Computed values

PET-OMat-S (machine-learned potential) predicts that TiNbSiGe (space group Pmmn) has a V/N of 16.0 A^3/atom.

PBE gives CdZnAl2Ga2O8 (space group C2/m) a V/N of 10.9 A^3/atom.